| crystal | space group | case | method | remark | result |
|---|---|---|---|---|---|
| NaAlSiO<sub>4</sub> | Pca2<sub>1</sub> | point defect V<sub>Na</sub>, at (0.02, 0.05, 0), Wyckoff 4a | DD-RSH-CAM | further charges may be stable | charge-state transition level (0/−) referenced to the VBM 2.93 eV; charge-state transition level (0/−) under the CBM 6.75 eV |
| Sc2SeS2 | Immm | Zr on Sc's site | HSE | - | charge-state transition level (+/0) referenced to the VBM 2.05 eV; charge-state transition level (+/0) under the CBM 0.08 eV |
| ordered Ga<sub>0.5</sub>Al<sub>1.5</sub>O<sub>3</sub> | R-3 | point defect Cl<sub>O</sub>, Wyckoff position 18f (0.0, 0.31, 0.13) | r2SCAN with HSE06 band edges | - | spectral width of the emission at room temperature (h⁺ capture, initial q = 0) 0.89 eV |
| zincblende CdTe | - | In<sub>Cd</sub>–H<sub>i</sub> | r²SCAN | - | metastable charge-state transition level (2+/+) referenced to the VBM 0.74 eV; metastable charge-state transition level (+/0) referenced to the VBM 0.17 eV |
| CuP<sub>2</sub>Se | Pbca | point defect As<sub>Se</sub> | r2SCAN+rVV10 with HSE06 band edges | - | zero-phonon line for electron capture in charge state 0 0.75 eV; lattice relaxation energy for electron capture by the 0 charge state 0.13 eV; average phonon energy ⟨ħω⟩ for electron trapping at a defect of charge 0 19 meV; lower limit of the Huang-Rhys parameter for electron capture at q = 0 7.1; classical barrier for nonradiative electron capture in the 0 charge state 0.72 eV; photoluminescence peak energy for radiative recombination of a conduction-band electron with the defect in charge state 0 0.62 eV |
| Zn5Se4S | R3m | (01-120) surface, ending in Zn5Se4S over Zn5Se4S, from the bulk band edges | HSE | - | ionisation energy 6.28 eV |
| Pd(IO<sub>3</sub>)<sub>2</sub> | Pbca | point defect H<sub>i</sub> | HSE | - | charge-state transition level (+/−) referenced to the VBM 2.00 eV; charge-state transition level (+/−) under the CBM 0.86 eV |
| Sr2CaBN3 | P4/mmm | (100) surface, ending in half a plane of Sr2N over CaBN2, from the bulk band edges | r²SCAN | The ionisation energy lies outside the usual range, so it may be wrong | ionisation energy 1.38 eV |
| Sr<sub>6</sub>ZrO<sub>8</sub> | Fm-3m | point defect V<sub>O</sub>, 24e site at (0.21, 0, 0), most favorable growth conditions for the defect | r2SCAN with HSE06 band edges | further charges may be stable | formation energy at the VBM for charge state +2 -6.06 eV; formation energy at the VBM for charge state +1 -3.33 eV; formation energy at the VBM for charge state 0 0.85 eV |
| BaNb8O14 | Pbam | (010) surface, ending in O over half a plane of O and 2 Nb, from the bulk band edges | r²SCAN | - | electron affinity (EA) 5.76 eV |
| PuTe3 | Cmcm | - | r2SCAN+rVV10 | - | exfoliation energy (E<sub>exf</sub>) 22.8 meV/Å^2; energy of exfoliation 54 meV/atom; monolayer density of states at the Fermi level 0.36 per eV per atom; monolayer work function 5.02 eV; monolayer total magnetic moment 4.84 μB per formula unit |
| Bi<sub>2</sub>O<sub>2</sub>Te | I4/mmm | (101) facet, Bi termination above O, from the bulk band edges | HSE | - | electron affinity (EA) 3.61 eV |
| zeolite Li-ABW (LiAlSiO<sub>4</sub>·H<sub>2</sub>O) | - | (100) facet, O termination above H2O | r²SCAN | - | E − E<sub>VBM</sub> of occupied surface states 0.58 eV; azimuthally averaged tensile surface stress 0.0 N/m |
| Y3NbO7 | P-1 | (-112) surface, ending in O over O and O | r²SCAN | - | E − E<sub>VBM</sub> of occupied surface states 0.27 eV; azimuthally averaged tensile surface stress 3.0 N/m |
| B-Ta2O5 | C2/c | interstitial Ru | HSE | further charges may be stable | photoluminescence linewidth at room temperature for recombination of a conduction-band electron with the defect in charge state +3 0.61 eV |
| CsCl-type CoSi | Pm-3m | (110) facet, CoSi termination above CoSi | r²SCAN | - | azimuthally averaged tensile surface stress 5.9 N/m |
| Ni2Fe3Sn(PO4)6 | R3 | (0001) surface, ending in Fe (out of FeO3) over Ni, 3 O (out of FeO3) and 3 O and, on the other side, ending in Fe (out of FeO3) over 3 O (out of FeO3) and 3 O | r²SCAN | - | γ<sub>avg</sub> 0.84 J/m²; azimuthally averaged mean surface stress (tensile > 0) -0.3 N/m |
| BiCd<sub>2</sub>O<sub>2</sub>(AsO<sub>4</sub>) | Cmc2<sub>1</sub> | (130) facet, CdO termination above O | r²SCAN | - | E − E<sub>VBM</sub> of occupied surface states 0.52 eV; azimuthally averaged tensile surface stress -0.1 N/m |
| Mg(BF4)F | C2/c | (110) surface, ending in half a plane of F over B, half a plane of F and 2 F | r²SCAN | - | out-of-plane displacement of outer fluorine atoms (positive away from the slab centre) 0.01 Å |
| Nd(NH<sub>2</sub>SO<sub>3</sub>)<sub>3</sub>·2H<sub>2</sub>O | P-1 | (010) facet, 3 H termination above NH<sub>2</sub>O, O, N, O, H, HSO, O, S, O and NHSO, from the bulk band edges | r2SCAN+rVV10 | 4f levels left out | electron affinity (EA) 1.06 eV |
| CaB<sub>2</sub>O<sub>4</sub>(I) | - | (001) facet, O termination above B, from the bulk band edges | HSE | - | electron affinity (EA) 0.21 eV |
| CuSb<sub>2</sub>F<sub>12</sub> | P-1 | (010) facet, 2 F (out of 6 F) termination above Sb, 4 F (out of 6 F) and Cu, from the bulk band edges | r2SCAN+rVV10 | - | ionisation energy 9.56 eV |
| Ta<sub>4</sub>MoFe | P4/mmm | (103) facet, Ta<sub>4</sub>MoFe termination above Ta<sub>4</sub>MoFe | r²SCAN | - | on-site magnetic moment μ of the outermost Fe atoms 2.07 Bohr magnetons |
| ZnO | P6<sub>3</sub>mc | (11-20) facet, ZnO termination above ZnO | r²SCAN | - | surface energy per unit area 1.15 J/m² |
| rhombohedral LaAlO<sub>3</sub> | R-3c | tantalum diffusing interstitially, +2 charge state, unpaired electrons: 1 | r²SCAN | - | migration barrier in all three dimensions 1.37 eV |
| Ca<sub>2</sub>BiVO<sub>6</sub> | Cmc2<sub>1</sub> | point defect v<sub>Bi</sub> | r2SCAN with HSE06 band edges | - | charge-state transition level (2+/+) referenced to the VBM 0.39 eV; charge-state transition level (2+/+) under the CBM 3.82 eV; charge-state transition level (+/0) referenced to the VBM 1.01 eV; charge-state transition level (+/0) under the CBM 3.20 eV; charge-state transition level (2−/3−) referenced to the VBM 2.30 eV; charge-state transition level (2−/3−) under the CBM 1.90 eV |
| SrC<sub>2</sub>O<sub>2</sub>N<sub>2</sub> | R3c | point defect F<sub>O</sub>, on the 18b lattice site at 0.17, 0.42, 0.54 | HSE | further charges may be stable | charge-state transition level (+/−) referenced to the VBM 3.22 eV; charge-state transition level (+/−) under the CBM 2.16 eV |
| Zn<sub>3</sub>(AsO<sub>4</sub>)<sub>2</sub> | P2<sub>1</sub>/c | point defect As<sub>Zn</sub>, 2a site at x = 0, y = 0, z = 0, growth conditions giving the lowest defect formation energy | r2SCAN with HSE06 band edges | further charges may be stable | formation energy with the Fermi level at midgap 1.04 eV |
| B<sub>2</sub>CS | I-42d | point defect S<sub>i</sub> | r2SCAN with HSE06 band edges | - | zero-phonon line energy E<sub>ZPL</sub> for capture of a hole by the defect with charge 0 1.25 eV; lattice relaxation energy for hole capture by the 0 charge state 1.18 eV |
| wolframite-type ScNbO4 | P2/c | Mg on Sc's site | r2SCAN with HSE06 band edges | further charges may be stable | N<sub>unpaired</sub> (q = +3) 0.00; N<sub>unpaired</sub> (q = 0) 1; N<sub>unpaired</sub> (q = -1) 0.00 |
| cubic KY<sub>3</sub>F<sub>10</sub> | - | point defect Zr<sub>Y</sub> | r2SCAN with HSE06 band edges | further charges may be stable | zero-phonon line energy E<sub>ZPL</sub> for capture of a hole by the defect with charge 0 7.11 eV; lattice relaxation energy for hole capture by the 0 charge state 1.56 eV; average phonon energy ⟨ħω⟩ for hole trapping at a defect of charge 0 54 meV; lower limit on the Huang–Rhys factor for hole capture by a center of charge 0 28.9; ΔE<sub>b</sub> (classical, nonradiative hole capture, q = 0) 4.94 eV; PL peak position for radiative hole capture by the 0 charge state 5.55 eV |
| Cu2ZnSiSeS3 | Cm | (110) surface, ending in half a plane of Zn over S, from the bulk band edges | HSE | - | ionisation energy 5.88 eV |